1. Mn3Fe (P63/mmc), (10-11) surface, 11.5 Å film: DFT-PBEsol work function 4.6 eV
2. MgAu6In (P-6m2), neutral Au vacancy (site 2 of 2), 24-atom cell: DFT-PBEsol (remark: doubtful) density of states within about 0.4 eV of the Fermi level 0.342 states/eV per atom